First-principles data

When polar orthorhombic (Pca21) HfO$_{2}$ with Al on 6.25% of the cation sites and compensating vacancies on 1.56% of the O sites ((001) epitaxial film, -1% biaxial strain, alloy modeled by one Hf$_{30}$Al$_{2}$O$_{63}$ SQS, polarization reversal of 32 formula units along the lowest path found without constraints) is calculated with r²SCAN+rVV10 (remark: not checked against measurements; the path passes a structure below both polar states), the energy barrier for polarization reversal is 39.2 meV per formula unit. When Pca2_1 HfO$_{2}$:(Al,Ti) with 6.25% Al and 3.12% Ti on the cation sublattice and 1.56% charge-compensating V_O on the O sublattice (zero pressure, single Hf$_{29}$Al$_{2}$TiO$_{63}$ SQS realization, uniform (no nucleation or domain walls) switching through the tetragonal phase) is calculated with LDA (remark: not checked against measurements; the tetragonal structure is distorted), the energy barrier for polarization reversal is 66.8 meV per formula unit, the energy difference between the reversed and initial states at fixed dopant positions is 40.2 meV per formula unit and the P$_{sp}$ (half the switching charge along c) is 49.0 μC cm⁻². We ran PBEsol on polar orthorhombic (Pca21) Hf0.5Zr0.5O2 with Ca on 3.12% of the cation sites and compensating vacancies on 1.56% of the O sites ((001) film at +1% biaxial strain, one quasi-random Zr16Hf15CaO63 cell, uniform polarization reversal with the polar and spacer layers swapping roles) (remark: not checked against measurements) and found that its energy barrier for polarization reversal is 26.4 meV per formula unit, its energy difference between the reversed and initial states at fixed dopant positions is 13.9 meV per formula unit and its P$_{sp}$ (half the switching charge along c) is 46.9 μC cm⁻². We ran r²SCAN+rVV10 on polar orthorhombic (Pca21) HfO$_{2}$ with Ba on 3.12% of the cation sites and compensating vacancies on 1.56% of the O sites ((001) epitaxial film, +1% biaxial strain, alloy modeled by one Hf$_{31}$BaO$_{63}$ SQS, polarization reversal of 32 formula units along the lowest path found without constraints) (remark: not checked against measurements; the path passes a structure below both polar states) and found that its energy barrier for polarization reversal is 33.1 meV per formula unit. When wz-GaN with a cation-site Lu concentration of 8.33% ((0001) film, -1% biaxial strain, Ga$_{44}$Lu$_{4}$N$_{48}$ SQS cell, homogeneous polarization switching via the h-BN-like structure) is calculated with LDA (remark: not checked against measurements), the energy barrier for polarization reversal is 567.9 meV per formula unit, the energy difference between the reversed and initial states at fixed dopant positions is 0.0 meV per formula unit and the P$_{sp}$ (half the switching charge along c) is 135.6 μC cm⁻². When wz-GaN with a cation-site Sc concentration of 41.7% ((0001) film, -2% biaxial strain, Ga$_{28}$Sc$_{20}$N$_{48}$ SQS cell, homogeneous polarization switching via the h-BN-like structure) is calculated with LDA (remark: not checked against measurements), the energy barrier for polarization reversal is 378.7 meV per formula unit and the energy difference between the reversed and initial states at fixed dopant positions is -1.5 meV per formula unit. When Mg/Nb co-substituted wurtzite GaN with cation-site fractions of 33.3% Mg and 16.7% Nb (fully relaxed, one Ga$_{24}$Mg$_{16}$Nb$_{8}$N$_{48}$ SQS, uniform switching through the layered hexagonal (P6_3/mmc) structure) is calculated with LDA (remark: not checked against measurements), the energy barrier for polarization reversal is 95.7 meV per formula unit, the energy difference between the reversed and initial states at fixed dopant positions is -8.0 meV per formula unit and the P$_{sp}$ (half the switching charge along c) is 119.1 μC cm⁻². When polar orthorhombic (Pca21) ZrO2 with Y on 6.25% of the cation sites and compensating vacancies on 1.56% of the O sites ((001) film at +1% biaxial strain, one quasi-random Zr30Y2O63 cell, uniform polarization reversal with the polar and spacer layers swapping roles) is calculated with LDA (remark: not checked against measurements), the energy barrier for polarization reversal is 29.3 meV per formula unit, the energy difference between the reversed and initial states at fixed dopant positions is 14.6 meV per formula unit and the P$_{sp}$ (half the switching charge along c) is 47.7 μC cm⁻². We ran LDA on polar orthorhombic (Pca21) ZrO2 with Ce on 6.25% of the cation sites ((111) film at -2% biaxial strain, one quasi-random Zr30Ce2O64 cell, uniform polarization reversal through the tetragonal structure) (remark: not checked against measurements) and found that its energy barrier for polarization reversal is 29.3 meV per formula unit, its energy difference between the reversed and initial states at fixed dopant positions is 7.8 meV per formula unit and its P$_{sp}$ (half the switching charge along c) is 56.9 μC cm⁻². We ran HSE06 on r²SCAN+rVV10 geometries on wurtzite AlN with Sc on 50% of the cation sites ((0001) film at +2% biaxial strain, one quasi-random Al24Sc24N48 cell, lowest unconstrained path found for polarization reversal in 48 formula units) (remark: not checked against measurements) and found that its energy barrier for polarization reversal is 10.4 meV per formula unit. When oxygen-deficient ferroelectric o-phase HfO$_{2}$ (Pca2_1), uncompensated, O-site vacancy fraction 4.69% (polarization flipped uniformly in a stress-free Hf$_{32}$O$_{61}$ cell, polar layers and nonpolar spacers trading roles) is calculated with PBEsol (remark: not checked against measurements), the energy barrier for polarization reversal is 75.5 meV per formula unit, the energy difference between the reversed and initial states at fixed dopant positions is 19.1 meV per formula unit and the P$_{sp}$ (half the switching charge along c) is 55.6 μC cm⁻². When Pca2_1 HfO$_{2}$:(Al,Y) with 6.25% Al and 6.25% Y on the cation sublattice and 3.12% charge-compensating V_O on the O sublattice (fully relaxed at zero stress, one Hf$_{28}$Al$_{2}$Y$_{2}$O$_{62}$ special quasirandom structure, uniform switching path that exchanges the polar and spacer layers) is calculated with r²SCAN (remark: not checked against measurements; the polar phase is strongly distorted), the energy barrier for polarization reversal is 34.0 meV per formula unit, the energy difference between the reversed and initial states at fixed dopant positions is 25.6 meV per formula unit and the P$_{sp}$ (half the switching charge along c) is 32.6 μC cm⁻².